{"compound": "YHBrI", "space_group": "P63mc", "system": "+1% uniaxial strain along [0001]", "method": "rVV10", "remark": "without LO-TO splitting", "ω_max(Γ) [cm-1]": 983}
{"compound": "FeLa2Ru3", "space_group": "R-3m", "method": "r²SCAN", "remark": "doubtful; without LO-TO splitting", "ω_max(Γ) [cm-1]": 218}